Calculated properties

We ran MACE-MPA-0 (machine-learned potential) on antiperovskite InLa3O in Pm-3m and found that its lowest Γ-point phonon frequency excluding acoustic modes (imaginary reported as negative) is 64.56 cm⁻¹.